formula	space group	case	method	theoretical energy gap between occupied and unoccupied states [eV]
trigonal Cd₃Zn₃SSe₅	No. 156	neutral vacant Se site (Va_Se) (site 3 of 5), 36-atom cell	r2SCAN	1.301
monoclinic In₅GaSb₆	No. 8	As on the Sb site (As_Sb) (site 4 of 6), 1 in 18	PBEsol	0.000
enargite-type Cu₃PSe₄	-	Co on the Cu site (Co_Cu) (site 2 of 2), 1 in 12	PBEsol	0.000
CdHg2Zn3S6	P3m1	boron incorporated on the zinc sublattice (site 2 of 3), 1 in every 9 substituted	PBEsol	0.000